r2SCAN run on InGaZnO4 in a low-density amorphous state at 5.24 g/cm³, O atom (bonded to 3 In and 1 Zn; 3.44 Å from the defect) at an O vacancy (charge +2; the missing O was bonded to 1 In, 1 Ga and 1 Zn; nearest metals In at 2.2 Å, Zn at 2.2 Å, Ga at 2.8 Å, Zn at 3.1 Å and In at 3.5 Å) (remark: such values missed their lab check; a learned potential made the glass; includes a lasting rearrangement of the glass) finished: ¹⁷O quadrupolar coupling constant C_Q = 3.83 MHz, quadrupolar asymmetry parameter ηQ = 0.47